{"compound": "TiWO5", "space_group": "Pmn2_1, #31", "system": "(100) surface, d_slab = 3.8 Å", "method": "DFT-PBEsol", "EA [eV]": 4.25}